Calculated properties

Within HSE, rubidium tin trichloride (P21/m, no. 11) is found to have a calculated band gap of 3.75 eV. Within QSGW, AlNbO3 (P-6m2, no. 187) is found to have a calculated band gap of 2.58 eV. Within HSE, sodium bisulfide (R3m, no. 160) is found to have a calculated band gap of 4.38 eV. Within an optimally tuned hybrid with spin-orbit coupling, AgScS2 (Fd-3m) is found to have a calculated band gap of 2.53 eV. LiRh2Sn (Fm-3m, no. 225) was studied in r²SCAN, where its calculated band gap equals 0.00 eV. PaRu2Ga (Fm-3m) was studied in r²SCAN, where its calculated band gap equals 0.00 eV. LaSbSr3Te3 (P4/mmm, no. 123) was studied in HSE, where its calculated band gap equals 0.51 eV. HgAl2Te4 (P-42m) was studied in DD-r2SCANH with spin-orbit coupling, where its calculated band gap equals 1.55 eV. α-GeTe (R3m) (start: r²SCAN) was studied in GW (G0W0@r2SCAN), where its calculated band gap equals 0.80 eV. Experimentally, it has an optical gap of 0.8 eV (crystalline, approximate absorption edge, probably Burstein-shifted above the true gap). RuOsAl2 (Fm-3m) was studied in GGA-PBEsol, where its calculated band gap equals 0.00 eV. Within HSE, F4GeSn (P21, no. 4) is found to have a calculated band gap of 4.77 eV. Within HSE06 with spin-orbit coupling, HgSb4Se7 (C2/m, no. 12) is found to have a calculated band gap of 0.52 eV. CdNaSb (Pnma, no. 62) was studied in HSE06+D3, where its calculated band gap equals 0.52 eV. Within HSE, Cr2O8RbTl (C2/m, no. 12) is found to have a calculated band gap of 3.22 eV. Within r2SCAN+rVV10, CdGa2HfN4 (R3m, no. 160) is found to have a calculated band gap of 1.42 eV. Within HSE, molybdenum oxide tetrafluoride (P21, no. 4) is found to have a calculated band gap of 5.59 eV.